RPBE run on Ga₂NAs(112̄0) surface in P3m1, 5.4 Å thick film finished: electron affinity = 4.40 eV
PW91 run on B1 yttrium mononitride(001) surface, 7.4 Å thick film finished: electron affinity = 2.82 eV
PBE+D3 run on Cd₅SSe₂Te₂(112̄0) surface in R3m, 6.7 Å thick film finished: electron affinity = 3.87 eV
PBEsol run on GaAlO₃ (gallium aluminum oxide) in R3c, (112̄0) face, 4.9 Å thick film finished: electron affinity = 4.79 eV
r²SCAN run on LiSbO2 in P4mm, sheet, 3 layers (remark: doubtful) finished: electron affinity = 3.27 eV
PBE run on La₃LuO₆ (lanthanum lutetium oxide) in P3m1, (112̄0) face, 5.8 Å thick film finished: electron affinity = 1.38 eV
PBE run on galena (lead(II) sulfide) in Fm3̄m, (110) face, 10.6 Å thick film finished: electron affinity = 4.26 eV; vs experiment: PbS (Fm-3m): electron affinity = 4.6 eV (300 K)
SCAN run on Cd₃S₂Se(100) surface in Imm2, 8.4 Å thick film finished: electron affinity = 4.26 eV
MS2 run on ordered Si₀.₅Ge₀.₅(112̄0) surface in R3̄m, H-terminated 7.9 Å slab finished: electron affinity = 3.31 eV
HSE06 run on KI, (001) film, about 10 Å thick, with Cs for the outermost K finished: electron affinity = 0.93 eV
PBE+D4 run on ordered InAs₀.₅Sb₀.₅(100) surface in Pmn2₁, 4.5 Å thick film finished: electron affinity = 3.66 eV
PBE run on zinc silicate (Zn₂SiO₄) in I4̄2d, (110) face, 9.9 Å thick film finished: electron affinity = 5.45 eV
PBE run on lithium indium oxide (LiInO₂) in I4₁/amd, (001) face, 7.1 Å thick film finished: electron affinity = 4.40 eV
PBE+D4 run on rhombohedral BiAlO3 in R3c, (11-20) surface, 10.7 Å film finished: electron affinity = 3.81 eV
r²SCAN run on BaAg₂TiS₄ (barium silver titanium sulfide) in I222, (010) face, 3.5 Å thick film finished: electron affinity = 4.01 eV
PBEsol run on LaYSc2O6 in Cm, (010) surface, 5.1 Å film finished: electron affinity = 0.83 eV
r²SCAN run on half-Heusler ScPdSb in F-43m, (110) surface, 11.1 Å film finished: electron affinity = 3.82 eV
r²SCAN run on InGa₃AlP₅ (indium gallium aluminum phosphide) in R3m, (112̄0) face, 7.8 Å thick film finished: electron affinity = 4.06 eV
LDA run on tungsten disulphide (WS₂), 2D sheet finished: electron affinity = 3.98 eV
PBE run on yttrium oxychloride (YOCl), 2D sheet finished: electron affinity = 2.32 eV
r²SCAN run on YScInN₃ (yttrium scandium indium nitride) in Imm2, (010) face, 7.0 Å thick film finished: electron affinity = 2.35 eV
PBE run on Hf3S5Te, sheet finished: electron affinity = 4.92 eV
MS2 run on ordered Ge₀.₇₅Si₀.₂₅(112̄0) surface in R3m, H-terminated 4.0 Å slab finished: electron affinity = 2.69 eV
HSE06@PBE run on Ga₂AlSb₃ (gallium aluminum antimonide) in P3m1, (112̄0) face, 8.8 Å thick film finished: electron affinity = 3.70 eV